Computed values

Formula  Space group  System  Theory  Theoretical energy band gap [eV]
monoclinic Na6Cu3ZrTi2O12  No. 12  -  r²SCAN  1.34
orthorhombic BaSrSi  No. 62  start: r²SCAN  GW (G0W0@r2SCAN)  0.37
orthorhombic BeSiS3  No. 36  -  HSE06+D3  2.47
orthorhombic LiBrO3  No. 62  -  HSE06  5.78
tetragonal CuBe18BSe20  No. 111  -  HSE06  3.02
rhombohedral Hf2Ru4SnGe  No. 166  -  r²SCAN  0.00
monoclinic AgIn(SeO4)2  No. 12  -  HSE06  2.81
monoclinic Na2Zn4W4SiO16F6  No. 12  -  r2SCANh  4.39